DFT results

## BaCuF7Mg [P21/c]
r2SCAN results
calculated Eg: 1.80 eV

## AuY3 [Pnma]
r2SCAN results
average QTAIM charge of Y: 0.99 e
average QTAIM charge of Au: -2.97 e

## ordered K2ZnGe0.5Si0.5 [Amm2]
r2SCAN results
number of 4p electrons per germanium atom in filled states: 4.1
DOS-weighted average of E − E_VBM over occupied Ge 4p states: -1.33 eV
number of 3p electrons per silicon atom in filled states: 4.1
DOS-weighted average of E − E_VBM over occupied Si 3p states: -1.37 eV

## bismuth ferrite [C2/c]
r2SCAN+U results
NN Fe–O separation: 1.98 Å
NN Bi–O separation: 2.21 Å

## Ga5La2Pt3 [Ibam]
r2SCAN results
density of states at the Fermi level with spin-orbit coupling: 0.49 per eV per atom

## MnRuVZn [F-43m]
r2SCAN results
wavelength of the dip in R(λ): 490 nm
reflectance at the dip: 50 %

## BeFeSi [Fdd2]
r2SCAN results
energy above hull (E_hull): 0.0 meV atom⁻¹
crystal binding energy relative to isolated atoms: 4.65 eV/atom
crystallographic density Dx: 5.38 g/cm3
measured: BeFeSi (Γ): density = 5.13 g/cm³

## lutetium oxycarbonate [Fmm2]
r2SCAN shifted to the HSE06 gap results
photon energy hν at the 1 per micron onset of direct absorption: 6.12 eV
calculated absorption onset energy minus bandgap: 0.21 eV
photon energy hν at the 10 per micron onset of direct absorption: 7.26 eV
direct absorption coefficient at 589 nm: 0.00 per μm
ideal solar cell efficiency η (thickness L = 0.5 μm, direct absorption): 0.0 %

## V5W5Mo2 [C2/m]
r2SCAN results
number of 3d electrons per vanadium atom in filled states: 3.9
V 3d-band center vs. EF (occupied states): -1.55 eV
number of 5d electrons per tungsten atom in filled states: 5.0
W 5d-band center vs. EF (occupied states): -2.48 eV
number of 4d electrons per molybdenum atom in filled states: 5.3
Mo 4d-band center vs. EF (occupied states): -2.40 eV

## BaGaWO5 [C2/c]
r2SCAN+U results
modulus of the gallium nuclear quadrupole coupling e²Qq/h: 12.1 MHz
highest pure quadrupole resonance frequency of gallium: 6.11 MHz
electric field gradient Vzz at W: -21.8 ×10²¹ V/m²
EFG asymmetry parameter η at the W site: 0.79

## MnO3V [Cmcm]
HSE06 results
calculated Eg: 3.34 eV

## PPtRu [F-43m]
r2SCAN results
bulk modulus B: 255 GPa

## SrCo3(PO4)3 [Imma]
r2SCAN+U results
volume: 11.9 A^3/atom

## Pt5Sn [R32]
r2SCAN results
average Bader volume of Pt: 16.5 Å3
average Bader volume of Sn: 13.4 Å3

## chromium nitride [I41md]
r2SCAN results
real part of the dielectric constant at a wavelength of 633 nm: 8.5
absorptive part ε2 of the complex permittivity for 633 nm light: 20

## HfTiAu4 [P4/mmm]
r2SCAN results
real part of the dielectric constant at a wavelength of 633 nm: 8.7
absorptive part ε2 of the complex permittivity for 633 nm light: 21